DFT results

We ran HSE06 on r²SCAN geometries on a Zn atom (bonded to 3 O; to 4 O without the defect; 1.62 Å from the defect) at an O vacancy (charge 0; the missing O was bonded to 1 In, 1 Ga and 1 Zn; nearest metals Zn at 1.6 Å, Ga at 1.9 Å, In at 1.9 Å, Ga at 2.6 Å and Ga at 3.0 Å) in amorphous form of InGaZnO4 (remark: such values missed their lab check; a learned potential made the glass) and found that its quadrupole coupling C_Q of ⁶⁷Zn is 15.1 MHz.
We ran a collision-limit estimate on r²SCAN-D4//PBE0-D3(BJ) on the gas-phase reaction RhCp(C2H4)(CO) → RhCp(C2H4) + CO (remark: not checked against measurements) and found that its log10 of an upper bound on the high-pressure rate constant in s⁻¹ (200 °C) is -8.4, its log10 of an upper bound on the high-pressure rate constant in s⁻¹ (300 °C) is -3.8 and its log10 of an upper bound on the high-pressure rate constant in s⁻¹ (400 °C) is -0.6.
When the reaction cyclo[C(CH2)CHCHCHCHCH]* + O* → cyclo[C(CH)CHCHCHCHCH]* + OH* on Mo(110) is calculated with rev-vdW-DF2 (remark: not checked against measurements), the reaction energy (each species adsorbed separately) is 0.99 eV.
We ran B3LYP-D4/C-PCM on MoO2(OH)–OMoO2OH in aqueous solution (bond at the dash intact, prior to any attack) and found that its Mo-O distance (bond to the leaving group) is 1.880 Å.
We ran ωB97M-V/C-PCM//B3LYP-D4 on the aqueous oxidation of the Ge-Ge bond of GeH2(OH)-GeH3 (a cluster model of germanium) by peracetic acid (3 further explicit waters, etchant at 1 mol/L, multistep oxidation) (remark: this method missed its lab check; B3LYP-D4 and ωB97M-V disagree, so the saddle may be misplaced; probably too high, as this functional overestimates saddles with a long O-O bond; ωB97M-V's barriers for Ge and SiGe are far above those from measured etch rates) and found that its Gibbs energy barrier at 25 °C (largest rise from the reactants or any minimum reached first) is 115.0 kJ/mol and its log10 of the Eyring rate per bond in s⁻¹ (25 °C, 1 mol/L of etchant) is -7.4.
When H_i defect in amorphous In-Ga-Zn oxide, cation ratio In:Ga:Zn = 1:3:2 (mean over 3 sites with 2 Ga around the hydroxyl's O, Fermi level at the conduction band minimum, against ½H2) is calculated with hybrid DFT (HSE06) (remark: a learned potential made the glass; not checked against measurements), the formation energy (charge +1) is -0.16 eV.
When an O atom (bonded to 3 Ga; 2.70 Å from the defect) at an O vacancy holding two H (charge 0; as two H on metals; the missing O was bonded to 4 Ga; nearest metals Ga at 1.8 Å, Ga at 2.1 Å, Ga at 2.2 Å, Ga at 2.3 Å and Ga at 3.2 Å) in amorphous Ga2O3 is calculated with LAK on r²SCAN geometries (remark: such values missed their lab check; a learned potential made the glass), the quadrupole coupling C_Q of ¹⁷O is 5.55 MHz.
We ran harmonic transition-state theory on r²SCAN+rVV10//rev-vdW-DF2 on the reaction of adsorbed EtCp with adsorbed O to form cyclo[C(CHCH3)CHCHCHCH]* and OH* on the Ru(10-11) surface (remark: the same calculation in rev-vdW-DF2 missed its lab check on barriers) and found that its log10 of the forward rate constant in s⁻¹ (200 °C, per site at unit coverages) is 0.5, its log10 of the forward rate constant in s⁻¹ (300 °C, per site at unit coverages) is 2.7, its log10 of the forward rate constant in s⁻¹ (400 °C, per site at unit coverages) is 4.3 and its log10 of the backward rate constant in s⁻¹ (300 °C, per site at unit coverages) is 1.4.
When one N2 molecule in amorphous SiO2 (at one cell's lowest site, centred 3.1 Å from the nearest atom of the undisturbed glass, closest contact N to O 3.07 Å) is calculated with PBE0-D3(BJ) on r²SCAN+rVV10 geometries (remark: not checked against measurements; a learned potential made the glass), the solution energy (from the free gas, negative if bound) is -0.27 eV.
When the transition state of the gas-phase ligand exchange SiH3N(CH3)2 + Al(CH3)3 → SiH3CH3 + Al(N(CH3)2)(CH3)2 (via the spin-singlet route) is calculated with ωB97X-D3(BJ), the Si-N distance (breaking bond) is 1.95 Å, the Si-N Mayer bond order (breaking bond) is 0.62, the Al-C distance (breaking bond) is 2.17 Å, the Al-C Mayer bond order (breaking bond) is 0.52, the Si-C distance (forming bond) is 2.15 Å and the Si-C Mayer bond order (forming bond) is 0.68.
When Zr5Te4 (I4/m) (r2SCAN structure) is calculated with r²SCAN + Boltzmann transport with a constant mean free path (remark: this method missed its lab check; the bands' parts of the mean Hall coefficient nearly cancel, so unequal scattering could change even its sign), the apparent carrier density from the size of the mean Hall coefficient at 295 K is 4.53 ×10²² cm⁻³ and the Hall mobility at 295 K per nm of mean free path is 0.542 cm²/(V s).
When the reaction Mo(PF3)3* → Mo(PF3)2* + PF3* on Si-terminated Mo3Si(110) is calculated with harmonic transition-state theory on optB88-vdW//rev-vdW-DF2 (remark: the same calculation in rev-vdW-DF2 missed its lab check on barriers), the log10 of the forward rate constant in s⁻¹ (200 °C) is 1.2, the log10 of the forward rate constant in s⁻¹ (300 °C) is 3.5, the log10 of the forward rate constant in s⁻¹ (400 °C) is 5.0 and the log10 of the backward rate constant in s⁻¹ (300 °C, per site at unit coverages) is 4.1.
When fcc Ir Σ9 (221)[1-10] symmetrical tilt grain boundary with B impurity (1 solute atom per 0.89 nm²) is calculated with DFT (r2SCAN) (remark: this method missed its lab check), the segregation energy from an interstitial site in bulk Ir (negative if bound) (most stable site) is -1.74 eV.
We ran ωB97M-V//ωB97X-D3(BJ) on the gas-phase reaction Ru(dmbd)(CO)2 + Si(NH2)4 → RuH(NHSi(NH2)3)(dmbd)(CO)2 (second reactant: a molecular model of an amino group; surface modeled: silicon nitride; dmbd: 2,3-dimethylbutadiene) (remark: not checked against measurements; the pair has a much lower bound form, so the molecule may stay on the site instead; the new group bends back onto the metal, which a surface may not allow; the path may end in a higher isomer of the product) and found that its reaction enthalpy at 298 K is 5.1 kJ/mol, its Gibbs energy of reaction at 100 °C and 1 bar is 76.3 kJ/mol, its Gibbs energy of reaction at 200 °C and 1 bar is 96.1 kJ/mol, its Gibbs energy of reaction at 300 °C and 1 bar is 115.9 kJ/mol and its Gibbs energy of reaction at 400 °C and 1 bar is 135.6 kJ/mol.
We ran scalar-relativistic Hartree-Fock on an isolated pair of neutral Al and Si atoms (lowest electronic state found, relative to the separate atoms) (remark: not checked against measurements) and found that its interaction energy (0.4 Å apart) is 887.7 eV, its interaction energy (0.45 Å apart) is 687.8 eV, its interaction energy (0.5 Å apart) is 535.4 eV, its interaction energy (0.6 Å apart) is 302.2 eV, its interaction energy (0.7 Å apart) is 178.9 eV and its interaction energy (0.8 Å apart) is 112.2 eV.
When the reaction SiCl2CH2CHCH2* → CH2CHCH2* + SiCl2* on Co/Si-terminated CoSi(100) is calculated with RPBE//rev-vdW-DF2, the activation barrier from the adsorbed reactant is 0.91 eV.
When InAs (F-43m) with Y on 6.25% of the In sites (1.1×10²¹ cm⁻³) (periodic array of neutral dopants, at the undoped r2SCAN+rVV10 lattice, no spin-orbit coupling) is calculated with LAK on r²SCAN geometries (remark: not checked against measurements), the band velocity relative to the undoped band's (corrected for the array's band folding, conduction band, at the level that one electron per dopant would reach) is 1, the spectral weight kept by the unfolded band (conduction band, at the level that one electron per dopant would reach) is 81 %, the share of the band on Y (conduction band, at the level that one electron per dopant would reach) is 5.6 % and the share of the band on the replaced atom before doping (conduction band, at the level that one electron per dopant would reach) is 3.3 %.
When CH3CH(CH3)NH2 adsorbed on Al/Ni-terminated NiAl(110) is calculated with rev-vdW-DF2 (remark: this method missed its lab check), the adsorption energy (negative if bound) is -1.15 eV and the formation energy (against CH4(g), NH3(g) and H2(g)) is 0.93 eV.
We ran HSE06 on r²SCAN geometries on 3C-SiC (F-43m) with Sb on 6.25% of the C sites (3.0×10²¹ cm⁻³) (periodic array of neutral dopants, at the undoped r2SCAN lattice, no spin-orbit coupling) (remark: not checked against measurements) and found that its shift of the valence band edge on doping (aligned at the host's cores) is 0.656 eV, its spectral weight kept by the valence band edge is 53 %, its share of the valence band edge on Sb is 31 %, its shift of the conduction band edge on doping (aligned at the host's cores) is -0.318 eV, its spectral weight kept by the conduction band edge is 96 % and its share of the conduction band edge on Sb is 8.2 %.
We ran DFT (LDA) on (Al, Nb) co-doped monoclinic HfO2 (P21/c) with 12.5% Al and 12.5% Nb on the cation sites (0 GPa, Hf24Al4Nb4O64 quasirandom supercell, single configuration) (remark: not checked against measurements) and found that its shortest edge of the pseudocubic cell is 4.990 Å, its middle edge of the pseudocubic cell is 5.041 Å and its longest edge of the pseudocubic cell is 5.210 Å.
When an isolated pair of neutral Kr and Cd atoms (lowest electronic state found, relative to the separate atoms) is calculated with scalar-relativistic Hartree-Fock (remark: not checked against measurements), the interaction energy (2.2 Å apart) is 3.409 eV, the interaction energy (2.4 Å apart) is 2.043 eV, the interaction energy (2.6 Å apart) is 1.266 eV, the interaction energy (2.8 Å apart) is 0.801 eV, the interaction energy (3 Å apart) is 0.512 eV and the interaction energy (3.25 Å apart) is 0.293 eV.
When Al(CH3)Cl/RuAl(100) (Al-terminated) is calculated with rev-vdW-DF2 (remark: this method missed its lab check), the formation energy (against Al(s), CH4(g), HCl(g) and H2(g)) is -1.31 eV.
When the gas-phase reaction TaI5 → TaI4 + I is calculated with r²SCAN-D4//PBE0-D3(BJ) (remark: not checked against measurements), the reaction enthalpy at 298 K is 184.7 kJ/mol.
We ran transition-state theory on ωB97M-V//r²SCAN+rVV10 on MoO2Cl2 adsorbed on a full inhibitor layer of methanesulfonic acid (bound by MeSO3H + OH* → CH3SO3* + H2O; 3.6 per nm²) on a-Al2O3 with a surface OH coverage of 7.2 per nm² (in-plane cell area 1.11 nm², pressure of the gas 10 Pa) (remark: not checked against measurements; one patch of a glass that a learned potential made; the slab has a lower form; with estimated vibrations) and found that its log10 of the equilibrium fractional coverage by the intact molecule, ignoring reactions (400 °C) is -6.9.
When Si on the C site (Si_{C}) in 4H-silicon carbide (4H polytype, charge 0, on the C site with 4 Si at 1.89 Å, atom: C with 4 Si at 1.89 to 1.90 Å, 5.0 Å from the defect) is calculated with r²SCAN ΔSCF (remark: such values missed their lab check), the core-level C 1s binding-energy shift (relative to the same site in the perfect crystal) is 0.07 eV, the core-level C 1s binding-energy shift (relative to the mean over C's sites in the perfect crystal) is 0.09 eV, the initial-state part of the C 1s shift (relative to the same site in the perfect crystal) is 0.10 eV and the final-state (screening) part of the C 1s shift (relative to the same site in the perfect crystal) is -0.03 eV.
We ran r²SCAN+rVV10 on a gain peak (mostly the Si-H stretch of SiH bonded to C and two Si) in the infrared difference spectrum (after less before, reacting groups only, field normal to the surface, 20 cm-1 line width) of the step SiH4(g) → SiH3* + H* (at the two atoms of one dimer (bare Si and bare C)) on clean Si(001)-2×1 (2.4 nm² cell) (remark: not checked against measurements; this method's intensities are noisy on Si and Ge, and weak ones by twofold or more; the structure has an imaginary mode, so may not be a minimum; the product may have lower forms) and found that its infrared intensity gained (per cell, as that of one line of the same height) is 14 km/mol.
We ran HSE06 on r²SCAN+rVV10 geometries on the 4-cation-layer rutile (P42/mnm) SnO2(100) slab in vacuum (pristine surface) (remark: not checked against measurements) and found that its surface energy (mean of both faces) is 1.3 J/m², its energy relative to the bulk rutile (P42/mnm) phase is 628.9 meV per cation and its magnitude of the difference between its faces' vacuum levels is 0.01 eV.
We ran r²SCAN on r²SCAN+rVV10 geometries on an N atom (bonded to 2 C and Si, and to Ti of the surface; one of 2 alike) of intact adsorbed SiH(NMe2)3 on pristine TiN (100) facet (adsorbed at an areal density of 0.86/nm²) and found that its Bader charge of N (ground state) is -1.41 e and its range of the initial-state N 1s shifts over the like atoms (highest less lowest) is 0.30 eV.
When the reaction 1/2 O2(g) → O(surface) on initially clean Cu(100) after adsorption of 3.9 O atoms per nm² (1.01 nm² slab cell) is calculated with RPBE//r²SCAN+rVV10 (remark: r2SCAN+rVV10 missed its lab check), the mean reaction energy (from zero up to this coverage) is -1.58 eV and the mean reaction energy (from 1.0 per nm² up to this coverage) is -1.60 eV.
We ran r²SCAN+rVV10 on HfO2:(Gd,Nb) in the polar Pca2₁ phase, on 12.5% and 12.5% of cation sites respectively (0 GPa, Hf24Gd4Nb4O64 quasirandom supercell, single configuration) (remark: not checked against measurements) and found that its lattice constant a is 5.261 Å, its lattice constant b is 5.054 Å and its lattice constant c is 5.080 Å.
When interstitial H in amorphous In-Ga-Zn oxide (In:Ga:Zn = 3:2:1) (174-atom sample no. 3, Fermi level at the conduction band minimum, against ½H2) is calculated with DD-PBE0 (remark: a learned potential made the glass; not checked against measurements; includes a lasting rearrangement of the glass), the formation energy at the most stable site (charge -1, as a hydroxyl beside two trapped electrons) is 0.30 eV.
We ran DFT (r2SCAN) on an In atom (neighbours O at 2.06, 2.07, 2.17 and 2.29 Å; H at 1.77 Å; nearest metal Ga at 3.07 Å; 1.77 Å from the defect) at an O vacancy holding two H (charge 0; as two H on metals; the missing O was bonded to 3 In; nearest metals In at 2.1 Å, In at 2.1 Å, In at 2.1 Å, Ga at 3.2 Å and Zn at 3.7 Å) in a-InGaZnO (In:Ga:Zn = 1:2:1) (remark: not checked against measurements; a learned potential made the glass; with the core hole its sign may differ) and found that its initial-state In 1s binding-energy shift (relative to its element's mean in the defect-free film) is 0.28 eV and its initial-state In 1s binding-energy shift (relative to the same atom without the defect) is 0.35 eV.